{"formula": "single W atom adsorbed on the (103) surface (Si/W termination) of C11b-structured WSi2", "case": "surface reconstruction not considered", "xc": "r2SCAN", "remark": "not checked against measurements; its lowest form is W on Si's site plus Si adatom; this ideal face wouldn't be stable in equilibrium; may not be converged with the cell's size", "effective formation energy with chemical potentials set by the stoichiometric bulk crystal at 300 °C [eV]": 1.81}